Simulation summary

CCSD(T)//ωB97X-D3(BJ) run on gas-phase dissociation GaMe2F → GaMe2 + F (remark: not checked against measurements) finished: D_0 = 5.90 eV
r2SCAN-D4//ωB97X-D3(BJ) run on gas-phase dissociation SiMe2(iBu) → SiMe(iBu) + CH3 (remark: not checked against measurements) finished: D_0 = 2.78 eV
B2GP-PLYP-D3(BJ)//ωB97X-D3(BJ) run on the gas-phase dissociation Ru(C2H4)(CO)3 → Ru(CO)3 + C2H4 (remark: not checked against measurements) finished: D_0 = 1.60 eV
B2GP-PLYP-D3(BJ)//ωB97X-D3(BJ) run on the gas-phase dissociation CF3C≡CH → CF3CC + H, parent molecule: 3,3,3-trifluoropropyne (remark: not checked against measurements) finished: D_0 = 5.82 eV
ωB97M-V//ωB97X-D3(BJ) run on gas-phase dissociation Cu(NMe2) → Cu + NMe2 (remark: not checked against measurements) finished: D_0 = 1.86 eV
CCSD(T)//ωB97X-D3(BJ) run on reaction CF₃OO(g) → CF₃(g) + O₂(g), parent molecule: trifluoromethylperoxyl radical (remark: not checked against measurements) finished: D_0 = 1.68 eV
CCSD(T)//ωB97X-D3(BJ) run on gas-phase dissociation SiH(OEt) → Si(OEt) + H (remark: not checked against measurements) finished: D_0 = 3.18 eV
r2SCAN-D4//ωB97X-D3(BJ) run on cleavage of the AlCl(NH₂)–Cl bond in gas-phase AlCl₂(NH₂) (remark: not checked against measurements) finished: D_0 = 5.01 eV
B2GP-PLYP-D3(BJ)//ωB97X-D3(BJ) run on gas-phase dissociation ZrCpF3 → ZrF3 + Cp (remark: not checked against measurements) finished: D_0 = 4.31 eV
PBE0-D3(BJ)//ωB97X-D3(BJ) run on cleavage of the SbFCl–Cl bond in gas-phase SbFCl₂ (remark: not checked against measurements) finished: D_0 = 3.48 eV
CCSD(T)//ωB97X-D3(BJ) run on gas-phase dissociation SiH(OMe)3 → SiH(OMe)2 + OCH3 (remark: not checked against measurements) finished: D_0 = 5.30 eV
ωB97M-V//ωB97X-D3(BJ) run on the gas-phase dissociation [NbCl5]2 → NbCl5 + NbCl5 (remark: not checked against measurements) finished: D_0 = 0.61 eV